Q: What does PBEsol give for BaSrZr2O6 [P4/mmm] (on the lattice of BaSrTi2O6)?
A: The effective mass of electrons is 0.43 m0.

Task: estimate the LDA result for orthorhombic Ba3ZrTi2O9 [Pmm2, orthorhombic] (+1.2% equibiaxial strain in (001)).
Answer: effective mass of electrons 0.69 m0